Computed values

Calculations on Si on La's site next to interstitial H in hexagonal La2O3 (space group P-3m1) (charge 0, Cs symmetry, local vibrational mode: the 5th highest of 7) with DFT-r2SCAN (remark: its lab check passed, but had no case like this) yield a vibrational frequency in the harmonic approximation of 805 cm^-1, a harmonic wavenumber with deuterium substituted for the hydrogen atom of the defect of 800 cm^-1 and an ω$_{harm}$ (defect ²⁸Si → ³⁰Si) of 804 cm^-1.

With r2SCAN+rVV10, we obtain for the band of the O-H stretch of hydrogen-bonded OH bonded to Mo and Si (one mode per cell) at the reacting site before the step O-H* + O-MoOCl3* → (O)2MoOCl2* + HCl (earlier: MoOCl4 binds at O-H and loses Cl as HCl) on amorphous SiO2 with 4.1 OH per nm² (1.5 nm² cell) (remark: such values missed their lab check in r2SCAN+rVV10; one small patch, and a learned potential made the glass) a vibrational frequency in the harmonic approximation of 3478 cm^-1 and an ω$_{harm}$ (D in place of H) of 2533 cm^-1.